Calculated properties

interstitial O near the interface of amorphous Al2O3 on amorphous InGa3Zn2O8, 0.2 Å into the amorphous Al2O3 from interface 1, bonded to 1 Ga + 1 O at charge +1, bonded to 2 Ga + 1 Zn at charge -2 by HSE06 hybrid DFT (remark: one site in one model; this method missed its lab check) => isotropic hyperfine coupling constant A_iso of the 17O nucleus with the most spin density, charge state +1 -54.3 MHz
interstitial oxygen close to the interface between HfO2 and GaN(0001), 0.3 Å into the GaN from interface 1, the Ga face, (0001), of GaN against HfO2, bonded to 1 Ga + 1 N at charge 0, bonded to 1 Ga + 2 Hf at charge -2 by HSE06 hybrid DFT (remark: one site in one model; the defect moves or rebonds away from this site; its depth differs with its charge; this method missed its lab check) => isotropic hyperfine coupling constant A_iso of the 17O nucleus with the most spin density, charge state -1 -41.4 MHz
extra O atom at an interstitial site near the amorphous Al2O3/amorphous InGaZn4O7 interface, 0.7 Å into the amorphous Al2O3 from interface 1, bonded to 1 Al + 3 Zn at charge +1, bonded to 1 Al + 1 Ga + 1 Zn at charge -2 by HSE06 hybrid DFT (remark: one site in one model; this method missed its lab check) => isotropic hyperfine coupling constant A_iso of the 17O nucleus with the most spin density, charge state -1 -32.4 MHz
extra O atom at an interstitial site near the amorphous Hf0.5Zr0.5O2/amorphous SiO2 interface, interface 1, 4.0 Å into a-Hf0.5Zr0.5O2, bonds to 3 Hf + 1 O (q = +2) and to 1 Hf + 1 Si (q = -2) by HSE06 hybrid DFT (remark: one site in one model; its depth differs with its charge; this method missed its lab check) => isotropic hyperfine coupling constant A_iso of the 17O nucleus with the most spin density, charge state -1 -50.9 MHz
In vacancy decorated with 2 H atoms near the amorphous HfO2/amorphous In2O3 interface, 0.8 Å from interface 1 on the amorphous In2O3 side by HSE06 hybrid DFT (remark: one site in one model; this method missed its lab check) => isotropic hyperfine coupling constant A_iso of the 17O nucleus with the most spin density, charge state 0 -61.6 MHz
interstitial O near the monoclinic ZrO2(001)/amorphous SiO2 interface, 3.6 Å into the monoclinic ZrO2 from interface 1, bonded to 1 O + 3 Zr at charge +2, bonded to 3 Zr at charge -2 by HSE06 hybrid DFT (remark: one site in one model; its depth differs with its charge; this method missed its lab check) => isotropic hyperfine coupling constant A_iso of the 17O nucleus with the most spin density, charge state +1 -51.8 MHz
Zn_Hf defect near the interface between amorphous HfO2 and the amorphous InGaZnO4 beneath it, z = 0.5 Å into a-HfO2 (z = 0 at interface 2), bonding neighbors: 8 O by HSE06 hybrid DFT (remark: one site in one model; this method missed its lab check) => isotropic hyperfine coupling constant A_iso of the 17O nucleus with the most spin density, charge state +1 -83.5 MHz
defect complex of an oxygen vacancy and an added chlorine atom near the a-HfO2/a-SiO2 heterointerface, 2.7 Å from interface 1 on the amorphous HfO2 side by HSE06 hybrid DFT (remark: one site in one model; this method missed its lab check) => isotropic hyperfine coupling constant A_iso of the 17O nucleus with the most spin density, charge state +2 -51.9 MHz